compound & symmetry & system & functional & cell parameter a [Å] & unit-cell edge length c [Å] & average of the 6 shortest interatomic distances from the doping site [Å] & atomic volume change ΔΩ/Ω_0 [%] \\
\hline
Hf1 Mo1 N2 & P6̄m2 & O_N center, 1 in 18 & DFT-PBEsol & 2.932 & 5.766 & 2.248 & 0.205 \\